First-principles data

crystal  symmetry  theory  result
SrYGa  Cmcm, No. 63  r2SCAN  shortest Ga–Ga distance 2.64 Å; shortest Y–Ga distance 3.04 Å; shortest Sr–Ga distance 3.37 Å
Rb3NdTb2S6  C2/m, No. 12  r2SCAN+rVV10  shortest Tb–S distance 2.78 Å; shortest Nd–S distance 2.85 Å; shortest Rb–S distance 3.27 Å
La2InGa2  P4/mbm, No. 127  r2SCAN  shortest Ga–Ga distance 2.60 Å; shortest In–Ga distance 2.98 Å; shortest La–Ga distance 3.19 Å
RbLiPuO3  P21/m, No. 11  r2SCAN+U  shortest Li–O distance 1.90 Å; shortest Pu–O distance 2.13 Å; shortest Rb–O distance 2.98 Å